Calculations on Rh2VSn (Fm-3m) with DFT-PBE yield an enthalpy of formation of -0.3 eV atom⁻¹.